Computed values

r2SCAN run on YSc3C2Se2 (P3m1, No. 156) finished: reflectivity for light of wavelength 450 nm = 35 %, reflectivity for light of wavelength 550 nm = 41 %, reflectivity for light of wavelength 633 nm = 40 %, reflectivity for light of wavelength 650 nm = 40 %